Computed values

Sc$_{5}$GeS$_{5}$ in #12
functional: r²SCAN
Im ε$_{inter}$ at ħω = 0.5 eV: 4.2
Im ε$_{inter}$ at ħω = 0.75 eV: 3.3
Im ε$_{inter}$ at ħω = 1 eV: 3.0
Im ε$_{inter}$ at ħω = 1.25 eV: 2.9
Im ε$_{inter}$ at ħω = 1.5 eV: 6.1
Im ε$_{inter}$ at ħω = 2 eV: 6.8

HgSnTeO$_{6}$ in #163
functional: HSE
calculated electronic band gap: 2.06 eV